DFT-PBE predicts that AgGaSeS [P2_1/c] has a density of 4.92 g/cm³ and a cohesive energy of 3.11 eV/atom.
r²SCAN+U gives LuFe4Hf3O12 [Pc] a formation energy of -2.86 eV per atom.